Calculated properties

crystal; symmetry; system; theory; remark; result
Si; Fd-3m; C on Si's site at the perfect 60° dislocation, Burgers vector 1/2⟨110⟩, line along ⟨110⟩, glide plane (111), core structure: glide set, with a 5/7 ring and its core atoms paired along the line, one defect per 15.4 Å of line; HSE06 on r2SCAN geometries; the same calculation in r2SCAN missed its lab check; "binding energy to the dislocation (positive if they attract, Fermi level 0.23 eV above the valence band) 1.37 eV; binding energy to the dislocation (positive if they attract, Fermi level 0.73 eV above the valence band) 1.37 eV"
amorphous InGaZnO4 of low density (5.53 g/cm³); -; "O atom (bonded to 4 In; 3.05 Å from the defect) at an O vacancy holding one H (charge -1; as H on metal; the missing O was bonded to 2 In, 1 Ga and 1 Zn; nearest metals Zn at 1.9 Å, Ga at 2.0 Å, In at 2.6 Å, In at 2.8 Å and Ga at 3.2 Å)"; r2SCAN; "not checked against measurements; a learned potential made the glass; metals trap two of the electrons, and in HSE06 such forms are almost never as stable as charge +1; without the cell's charged background, about 0.2 eV higher per unit of positive charge; with the core hole its sign may differ"; "initial-state O 1s binding-energy shift (relative to its element's mean in the defect-free film) 0.07 eV; initial-state O 1s binding-energy shift (relative to the same atom without the defect) 0.14 eV"
acid ionization [ZrCl3(OH)(H2O)2](aq) ⇌ H⁺(aq) + [ZrCl3(OH)2(H2O)]⁻(aq); -; -; DLPNO-CCSD(T)/CBS//B3LYP-D4 plus ωB97M-V/SMD solvation with no outer waters and a literature proton hydration energy; "the same calculation in ωB97M-V/SMD missed its lab check; the method's mean absolute error on like measurements is 4.4 log units"; pKa at 25 °C 2.2
gas-phase dissociative ionization e⁻ + MoCp2Me2 → MoCp2Me + CH3⁺ + 2 e⁻; -; -; B2GP-PLYP-D3(BJ)//ωB97X-D3(BJ); not checked against measurements; thermochemical threshold energy at 0 K 11.78 eV
Al(CH3)3 adsorbed on Al-terminated RuAl(100) precovered with 16.7 F per nm²; -; 1.07 nm² cell; r2SCAN+rVV10//rev-vdW-DF2; "the same calculation in rev-vdW-DF2 missed its lab check on clean surfaces; the surface itself rearranges; an adsorbed state may be short-lived"; adsorption energy (negative if bound) -0.45 eV
the gas-phase dissociative electron attachment e⁻ + GeHI3 → GeHI2⁻ + I; -; -; CCSD(T)//ωB97X-D3(BJ); not checked against measurements; thermochemical threshold energy at 0 K -0.75 eV
HfH2⁻ formation by electron attachment to gas-phase HfH2F with loss of a neutral fluorine atom; -; -; r2SCAN-D4//ωB97X-D3(BJ); "not checked against measurements; a structure keeps a stray imaginary mode"; thermochemical threshold energy at 0 K 6.56 eV
the gas-phase dissociative electron attachment e⁻ + SiH(OSiH3) → SiH + SiH3O⁻; -; -; B2GP-PLYP-D3(BJ)//ωB97X-D3(BJ); not checked against measurements; thermochemical threshold energy at 0 K 2.11 eV
bare NiAl(110); -; "surface Al atom (bonded to 6 Ni and 3 Al, and to N of the adsorbate; 0.2 Å above the adsorbate-free surface's top heavy atom) beside intact adsorbed SiH2(NMe2)2, coverage 1.08 per nm²"; r2SCAN+rVV10; -; "shortest bond length Al-Ni 2.41 Å; longest bond length Al-Ni 2.63 Å; shortest bond length Al-Al 2.91 Å; longest bond length Al-Al 2.94 Å; bond length Al-N (to the adsorbate) 2.16 Å"
zincblende gallium antimonide; F-43m; Ge_{Sb} defect, q = -1, without phonon-carrier scattering; PBEsol (partly with r2SCAN force constants) + T-matrix and Boltzmann transport; "the same calculation in r2SCAN missed its lab check on dopants that give free carriers; the defect's scattering is probably a little low; the host's gap nearly or wholly closes in this functional"; "lattice thermal conductivity at 300 K (1e17 defects/cm³) 29.9 W/(m K); lattice thermal conductivity at 300 K (1e18 defects/cm³) 29.9 W/(m K); lattice thermal conductivity at 300 K (1e19 defects/cm³) 29.4 W/(m K); lattice thermal conductivity at 300 K (1e20 defects/cm³) 25.6 W/(m K); lattice thermal conductivity at 300 K (1e21 defects/cm³) 14.7 W/(m K)"
the aqueous cleavage of the Si-Si bond of SiH(OH)-SiH2 in the ring SiH(OH)(SiH2)3 (a cluster model of amorphous silicon) by F⁻; -; 3 further explicit waters, etchant at 1 mol/L, associative path; B3LYP-D4/C-PCM; this method missed its lab check; Gibbs energy rise at 25 °C (between the two points that set ωB97M-V's barrier) 51.3 kJ/mol
freestanding HfO2 membrane with (110) faces and 8 cation layers, derived from the monoclinic P21/c polymorph; -; 1 O replaced by NH on each surface per 38 Å² cell; HSE06 on r2SCAN+rVV10 geometries; "not checked against measurements; sensitive to the arrangement of H; the k-mesh can miss a band edge"; "ionisation energy (mean of both faces) 6.07 eV; electron affinity (mean of both faces) 1.30 eV; theoretical band gap (counting any surface states) 4.77 eV"
dissociation of NbF4 into NbF3 and F in the gas phase; -; -; PBE0-D3(BJ)//ωB97X-D3(BJ); "not checked against measurements; a ground state's spin is unsure"; bond dissociation energy at 0 K 5.60 eV
zinc-blende CdTe; F-43m; -; r2SCAN; -; top of the phonon bands (216-site supercell, without LO-TO splitting) 158 cm-1
one N atom replacing one O atom in amorphous In-Ga-Zn oxide (In:Ga:Zn atomic ratio 1:3:2); -; O site with Ga–O = 1.87 Å and In–O = 2.07, 2.07 Å before defect formation, EF = E_CBM, chemical potentials from ½N2 and ½O2; DD-PBE0; "a learned potential made the glass; not checked against measurements, and a related check on crystals missed; one site in one model"; "formation energy (charge +1) 7.14 eV; formation energy (charge -1) 3.59 eV"
β-Ga2O3 (C2/m) with B on 4.17% of the Ga sites (1.6×10²¹ cm⁻³); -; periodic array of neutral dopants, site beside 4 O, at the undoped r2SCAN lattice, site symmetry m, no spin-orbit coupling; TASK on r2SCAN geometries; "not checked against measurements; another form is close in energy, and other methods may prefer it"; number of free carriers per dopant in the host's bands 0.00